Computed values

Al(CH3)3* → Al(CH3)2* + CH3* on Mo(110) precovered with 8.0 Cl atoms/nm², slab area 1.12 × 10⁻¹⁴ cm² per cell by harmonic transition-state theory on RPBE//rev-vdW-DF2 (remark: the saddle has no imaginary mode on a rigid slab; the layer rearranges into a higher form than its reference, and a lower one may exist; may be too fast, as any rise to the separated fragments isn't counted) => log10(s_r) at 300 °C, with s_r the reactive sticking coefficient without blocking by the layer -25.6
GaN(10-10) with 4.1 × 10¹⁴ OH cm⁻² replaced by Br, starting from one OH per top Ga and one H per top N, removal of one surface atom as GaBr3(g), periodic surface cell, 0.99 nm² in area by HSE06//r²SCAN+rVV10 (remark: not checked against measurements; an upper bound) => removal energy at the easiest site found, with any ligands taken from the surface 5.49 eV
a-InZnO (In:Zn = 1:2), O atom (bonded to 2 In and 2 Zn at 2.02 to 2.20 Å), quenched structure 5, no defects by HSE06 on r²SCAN geometries (remark: such values missed their lab check; a learned potential made the glass) => ¹⁷O quadrupolar coupling constant C_Q -3.31 MHz
C in Fd-3m, interstitial Zn by r2SCAN => zinc Bader net charge at a total defect charge of +2 1.27 e, zinc Bader net charge at a total defect charge of 0 0.89 e, zinc Bader net charge at a total defect charge of -1 0.89 e, zinc Bader net charge at a total defect charge of -2 0.89 e
non-crystalline In–Ga–Zn oxide with [In]:[Ga]:[Zn] = 2:1:3, Zn atom (bonded to 4 O; 3.35 Å from the defect) at an O vacancy holding one H (charge +1; as H on metal; the missing O was bonded to 3 In; nearest metals In at 2.1 Å, In at 2.2 Å, In at 2.6 Å, Ga at 2.7 Å and Ga at 3.2 Å) by HSE06 on r²SCAN geometries (remark: such values missed their lab check; a learned potential made the glass) => C_Q (e²qQ/h) of ⁶⁷Zn 23.1 MHz
bare Rh(111), band of the antisymmetric C-H stretch of CH3 bonded to Al (2 modes per cell) at the reacting site before the step Cl* + AlMe2* → AlMe2Cl (earlier: AlMe2Cl monomer dissociates at its bond to Cl), 1.0 nm² cell by PBEsol => average bond length for the stretching mode 1.103 angstrom
non-crystalline In–Ga–Zn oxide with [In]:[Ga]:[Zn] = 3:2:1, In atom (bonded to 6 O; 3.70 Å from the defect) at an O vacancy (charge +2; the missing O was bonded to 2 In, 1 Ga and 1 Zn; nearest metals Ga at 2.0 Å, In at 2.1 Å, Zn at 2.2 Å, In at 2.2 Å and In at 3.4 Å) by LAK on r²SCAN geometries (remark: such values missed their lab check, which had only other elements; a learned potential made the glass) => quadrupole coupling constant C_Q of ¹¹⁵In 243 MHz
a-GaZnO (Ga:Zn = 1:2), O atom (bonded to 1 Ga and 3 Zn at 1.84 to 2.07 Å), quenched structure 7, no defects by r2SCAN (remark: such values missed their lab check; a learned potential made the glass) => ¹⁷O quadrupolar coupling constant C_Q 2.79 MHz, asymmetry parameter η of the electric field gradient tensor 0.86
reaction Si2H6* → 2 SiH3* on Si-terminated IrSi(011) (axes b < a < c) precovered with 4.4 PF3 per nm², slab area 1.57 × 10⁻¹⁴ cm² per cell by harmonic transition-state theory on r²SCAN+rVV10//rev-vdW-DF2 (remark: the same calculation in rev-vdW-DF2 missed its lab check on clean surfaces' barriers; an adsorbed state may be short-lived; only an estimate, as no saddle converged; further bonds break past the saddle) => log₁₀(k_−1/s⁻¹), reverse step, per site with θ = 1 for each reacting adsorbate, T = 300 °C -8.7
interstitial hydrogen in amorphous indium hafnium oxide (In:Hf = 5:1) by r²SCAN + transition-state theory (remark: a learned potential made the glass; the activation energy is too high, to judge by measurements on In-Ga-Zn oxides) => standard deviation over samples of the activation energy of the defect's diffusivity at charge +1, 100 to 400 °C 0.22 eV
monoclinic ZrO2, C–C complex (C_O–C_O), charge +1, spin 1/2, on the O site with 3 Zr at a mean 2.09 Å and the O site with 3 Zr at a mean 2.09 Å, about C1 symmetry, nucleus: Zr with 6 O at 2.06 to 2.22 Å and 1 C at 2.38 Å, 2.38 Å from the atom with the most spin by r²SCAN on HSE06 geometries (remark: hardly checked against measurements for such a metal; much of the isotropic part may be the PAW potential's error; the isotropic part is numerically unsure by about 3 MHz; the orbital term is left out, and may be large; the isotropic part lacks core polarization; in a test radical the isotropic part was over 25% off the all-electron value) => isotropic component of the ⁹¹Zr hyperfine tensor 13.9 MHz
AlN, Hf–B complex (Hf_Al–B_Al), charge 0, spin 1/2, about C1 symmetry, nucleus: Al with 4 N at 1.88 to 1.95 Å, 2.87 Å from the atom with the most spin by r²SCAN on HSE06 geometries (remark: the isotropic part lacks core polarization) => ²⁷Al isotropic hyperfine coupling constant 5.58 MHz, ²⁷Al dipolar hyperfine coupling b (A_∥ = a_iso + 2b) 5.62 MHz